Formula  Symmetry  System  Functional  Remark  Result
tetragonal CSi₃  P-4m2  shear strain of +4.5% between the [100] and [001] directions  PBEsol  doubtful: it includes the strain energy of another functional's geometry  energy relative to the unstrained cell 10.11 meV/atom
orthorhombic Hf₃ZrO₈  Amm2  uniaxial strain ∥ [100]: -1.6%  PBEsol  -  energy relative to the unstrained cell 2.212 meV/atom; uniaxial stress, positive in tension -3.985 GPa
cubic Ga₃AlN₄  P-43m  (110)-plane biaxial strain: +2%  PET-OMat-S (machine-learned potential)  -  energy relative to the unstrained cell 11.01 meV/atom; mean in-plane stress, positive in tension 7.459 GPa
tetragonal MnFePd₃Ni₃  P-4m2  (001)-plane biaxial strain: +1%  PET-OMat-S (machine-learned potential)  -  energy relative to the unstrained cell 1.600 meV/atom; mean in-plane stress, positive in tension 1.897 GPa
GeSiO4  C2  -3% biaxial strain in the (001) plane, other dimensions held  PET-MAD-S 1.6 (machine-learned potential)  -  energy relative to the unstrained cell 6.539 meV/atom; mean in-plane stress, positive in tension -2.380 GPa
CsRbCu2Hf2N4  I-42m  +1.5% biaxial strain in the (001) plane, other dimensions held  PBE  -  energy relative to the unstrained cell 5.658 meV/atom; mean in-plane stress, positive in tension 3.121 GPa
rhombohedral Mn₂Ir₄HgGe  R-3m  +3% biaxial strain in (0001), no Poisson relaxation  PET-OMat-S (machine-learned potential)  -  energy relative to the unstrained cell 35.48 meV/atom; mean in-plane stress, positive in tension 11.62 GPa
Sr2GaSbO6  Fm-3m  -1% biaxial strain in the (110) plane  RPBE  -  energy relative to the unstrained cell 2.395 meV/atom; mean in-plane stress, positive in tension -3.006 GPa
hcp elemental silver  P6₃/mmc  (0001)-plane biaxial strain: -2%  EAM (force field)  -  energy relative to the unstrained cell 9.288 meV/atom; mean in-plane stress, positive in tension -4.592 GPa
tetragonal La₃FeAl₂O₉  P4/mmm  +2% biaxial strain in (110), no Poisson relaxation  SevenNet-0 (machine-learned potential)  -  energy relative to the unstrained cell 11.67 meV/atom; mean in-plane stress, positive in tension 7.814 GPa
orthorhombic Ga₂Al₂SbAs₃  Fmm2  shear strain of +1.8% between the [001] and [010] directions  GFN1-xTB (tight binding)  -  energy relative to the unstrained cell 0.709 meV/atom; shear stress 0.554 GPa
trigonal MnFeNi  P3m1  shear strain of +3.6% between the [0001] and [1-100] directions  MEAM (force field)  -  energy relative to the unstrained cell 2.226 meV/atom; shear stress 1.750 GPa
orthorhombic La₂Ru₆InSi₃  Pmm2  uniaxial strain ∥ [001]: +3%  PBEsol  doubtful  energy relative to the unstrained cell 3.665 meV/atom
orthorhombic SnPbZrTiO₆  Imm2  (001)-plane biaxial strain: -2.4%  PET-OMAD-S (machine-learned potential)  -  energy relative to the unstrained cell 7.353 meV/atom; mean in-plane stress, positive in tension -2.981 GPa
trigonal YLuO₃  P3m1  uniaxial strain ∥ [0001]: +1.6%  PBEsol  -  energy relative to the unstrained cell 1.303 meV/atom; uniaxial stress, positive in tension 2.243 GPa
trigonal TiSiC₂  P3m1  +3% biaxial strain in (0001), no Poisson relaxation  PBEsol  -  energy relative to the unstrained cell 27.53 meV/atom; mean in-plane stress, positive in tension 12.02 GPa